{"compound": "BaWN₃", "space_group": "C2/m, no. 12", "system": "(001)-oriented surface, film 12.4 angstroms in thickness", "method": "hybrid DFT (HSE06)", "theoretical band gap [eV]": 2.18}
{"compound": "Ti3Ru4Al", "space_group": "I4/mmm", "system": "(100) surface, 10.7 Å film", "method": "DFT (r2SCAN)", "theoretical band gap [eV]": 0.00}